Computed values

Q: What does HSE06 + spin-orbit coupling give for p-type carriers in V2Sr2O7 (C2/m)?
A: The Seebeck coefficient at 600 K (doping 1e+18 per cm³) is 776 μV/K, the Seebeck coefficient at 600 K (doping 1e+19 per cm³) is 577 μV/K, the Seebeck coefficient at 600 K (doping 1e+20 per cm³) is 380 μV/K and the Seebeck coefficient at 600 K (doping 1e+21 per cm³) is 194 μV/K.

Task: estimate the HSE06 + spin-orbit coupling result for p-type carriers in CaGe2 (P6_3mc).
Answer: Seebeck coefficient at 600 K (doping 1e+18 per cm³) -57 μV/K, Seebeck coefficient at 600 K (doping 1e+19 per cm³) -56 μV/K and Seebeck coefficient at 600 K (doping 1e+20 per cm³) -47 μV/K

Task: estimate the HSE06 + spin-orbit coupling result for CB electrons in Ag6SrF8 (R-3).
Answer: Seebeck coefficient at 600 K (doping 1e+18 per cm³) -525 μV/K, Seebeck coefficient at 600 K (doping 1e+19 per cm³) -328 μV/K and Seebeck coefficient at 600 K (doping 1e+20 per cm³) -148 μV/K

Task: estimate the HSE06 + spin-orbit coupling result for CB electrons in In2CdSe4 (I-42m).
Answer: Seebeck coefficient at 600 K (doping 1e+18 per cm³) -340 μV/K, Seebeck coefficient at 600 K (doping 1e+19 per cm³) -159 μV/K and Seebeck coefficient at 600 K (doping 1e+20 per cm³) -50 μV/K

Task: estimate the r2SCAN + spin-orbit coupling result for CB electrons in Au2ThSi2 (I4/mmm) (remark: The undoped crystal's own electrons and holes change the coefficient by 10 μV/K or more up to 10²¹ per cm³ at 300 K, up to 10²¹ at 600 K and up to 10²¹ at 900 K, and the second set's often at heavier doping and lower temperature too. Those values, of which some even have their sign reversed, hang on the overlap, and on giving electrons and holes the same relaxation time. r2SCAN can close a real gap).
Answer: Seebeck coefficient at 600 K (doping 1e+18 per cm³) 4 μV/K, Seebeck coefficient at 600 K (doping 1e+19 per cm³) 4 μV/K, Seebeck coefficient at 600 K (doping 1e+20 per cm³) 4 μV/K and Seebeck coefficient at 600 K (doping 1e+21 per cm³) 6 μV/K

Task: estimate the r2SCAN + spin-orbit coupling result for CB electrons in ScCuBi2S5 (Cmc2_1) (remark: The undoped crystal's own electrons and holes change the coefficient by 10 μV/K or more up to 10¹⁹ per cm³ at 900 K, and the second set's often at heavier doping and lower temperature too. Those values hang on the gap, and on giving electrons and holes the same relaxation time. r2SCAN usually makes a gap too narrow. HSE06 gives these bands a gap of 1.32 eV).
Answer: Seebeck coefficient at 600 K (doping 1e+18 per cm³) -608 μV/K, Seebeck coefficient at 600 K (doping 1e+19 per cm³) -420 μV/K, Seebeck coefficient at 600 K (doping 1e+20 per cm³) -237 μV/K and Seebeck coefficient at 600 K (doping 1e+21 per cm³) -79 μV/K

Task: estimate the HSE06 + spin-orbit coupling result for electrons in GeF2 (Pnma).
Answer: Seebeck coefficient at 600 K (doping 1e+18 per cm³) -642 μV/K, Seebeck coefficient at 600 K (doping 1e+19 per cm³) -444 μV/K, Seebeck coefficient at 600 K (doping 1e+20 per cm³) -250 μV/K and Seebeck coefficient at 600 K (doping 1e+21 per cm³) -88 μV/K

Task: estimate the r2SCAN + spin-orbit coupling result for CB electrons in orthorhombic AgCsCl2.
Answer: Seebeck coefficient at 600 K (doping 1e+18 per cm³) -471 μV/K, Seebeck coefficient at 600 K (doping 1e+19 per cm³) -276 μV/K and Seebeck coefficient at 600 K (doping 1e+20 per cm³) -108 μV/K

Q: What does HSE06 + spin-orbit coupling give for holes in KC3O5N4H (P-1) (remark: The holes are so heavy that they may hop rather than move in bands, which the calculation assumes)?
A: The Seebeck coefficient at 600 K (doping 1e+18 per cm³) is 820 μV/K, the Seebeck coefficient at 600 K (doping 1e+19 per cm³) is 622 μV/K, the Seebeck coefficient at 600 K (doping 1e+20 per cm³) is 424 μV/K and the Seebeck coefficient at 600 K (doping 1e+21 per cm³) is 224 μV/K.

Q: What does r2SCAN + spin-orbit coupling give for CB electrons in kyanite (Al2SiO5) (P-1)?
A: The Seebeck coefficient at 600 K (doping 1e+18 per cm³) is -471 μV/K, the Seebeck coefficient at 600 K (doping 1e+19 per cm³) is -277 μV/K and the Seebeck coefficient at 600 K (doping 1e+20 per cm³) is -108 μV/K.

Q: What does HSE06 + spin-orbit coupling give for holes in Cs2Ni3Se4 (Fmmm)?
A: The Seebeck coefficient at 600 K (doping 1e+18 per cm³) is 672 μV/K, the Seebeck coefficient at 600 K (doping 1e+19 per cm³) is 474 μV/K, the Seebeck coefficient at 600 K (doping 1e+20 per cm³) is 276 μV/K and the Seebeck coefficient at 600 K (doping 1e+21 per cm³) is 88 μV/K.

Q: What does HSE06 + spin-orbit coupling give for CB electrons in Cd2HgMgS4 (I-42m)?
A: The Seebeck coefficient at 600 K (doping 1e+18 per cm³) is -377 μV/K, the Seebeck coefficient at 600 K (doping 1e+19 per cm³) is -190 μV/K and the Seebeck coefficient at 600 K (doping 1e+20 per cm³) is -61 μV/K.